{"compound": "TiMoSiC3", "space_group": "P3m1", "method": "PBEsol+DMFT", "largest lasting moment of a d shell in the paramagnet [μB]": 0.095, "largest instantaneous moment of a d shell [μB]": 1.740}
{"compound": "monoclinic La2NiAgZn", "space_group": "P2_1/m", "method": "PBEsol+DMFT", "largest lasting moment of a d shell in the paramagnet [μB]": 0.039, "largest instantaneous moment of a d shell [μB]": 1.008, "mass enhancement of the quasiparticles": 1.042}
{"compound": "rhombohedral Co3Cu3S8", "space_group": "R-3m", "system": "neutral Co vacancy (V_Co), 28-atom cell", "method": "PBEsol+DMFT", "largest lasting moment of a d shell in the paramagnet [μB]": 0.139, "largest instantaneous moment of a d shell [μB]": 1.363}
{"compound": "monoclinic CrRh2Pt3", "space_group": "Cm", "method": "PBEsol+DMFT", "largest lasting moment of a d shell in the paramagnet [μB]": 1.463, "largest instantaneous moment of a d shell [μB]": 2.535, "mass enhancement of the quasiparticles": 1.559}
{"compound": "hexagonal Sc2Co3Ga(10-10) surface", "space_group": "P6_3/mmc", "system": "4.3 Å film", "method": "PBEsol+DMFT", "largest lasting moment of a d shell in the paramagnet [μB]": 1.277, "largest instantaneous moment of a d shell [μB]": 1.694, "mass enhancement of the quasiparticles": 2.586}
{"compound": "tetragonal MoFeRh14", "space_group": "P4/mmm", "system": "Ni substituting for Rh (Ni_Rh) (site 2 of 5), 1 in 28", "method": "PBEsol+DMFT", "largest lasting moment of a d shell in the paramagnet [μB]": 2.543, "largest instantaneous moment of a d shell [μB]": 2.827}
{"compound": "B2 NiMn", "space_group": "Pm-3m", "system": "Bi substituting for Ni (Bi_Ni), 25% Bi", "method": "PBEsol+DMFT", "largest lasting moment of a d shell in the paramagnet [μB]": 3.300, "largest instantaneous moment of a d shell [μB]": 3.497}
{"compound": "trigonal VW4CN4", "space_group": "P3m1", "method": "PBEsol+DMFT", "largest lasting moment of a d shell in the paramagnet [μB]": 0.125, "largest instantaneous moment of a d shell [μB]": 1.714}
{"compound": "triclinic MnSb2S4", "space_group": "P-1", "system": "Br substituting for S (Br_S) (site 2 of 4), 1 in 16", "method": "PBEsol+DMFT", "remark": "not the ground state", "largest lasting moment of a d shell in the paramagnet [μB]": 4.794, "largest instantaneous moment of a d shell [μB]": 4.816}
{"compound": "orthorhombic Rb2Co2NiS4", "space_group": "Fmmm", "method": "PBEsol+DMFT", "largest lasting moment of a d shell in the paramagnet [μB]": 1.077, "largest instantaneous moment of a d shell [μB]": 1.533}
{"compound": "tetragonal Sc4TiIn5(1 0 1) surface", "space_group": "P4/mmm", "system": "9.3 Å film", "method": "PBEsol+DMFT", "largest lasting moment of a d shell in the paramagnet [μB]": 0.464, "largest instantaneous moment of a d shell [μB]": 1.727, "mass enhancement of the quasiparticles": 1.073}
{"compound": "TiAu2", "space_group": "I4/mmm", "method": "PBEsol+DMFT", "largest lasting moment of a d shell in the paramagnet [μB]": 0.420, "largest instantaneous moment of a d shell [μB]": 1.685}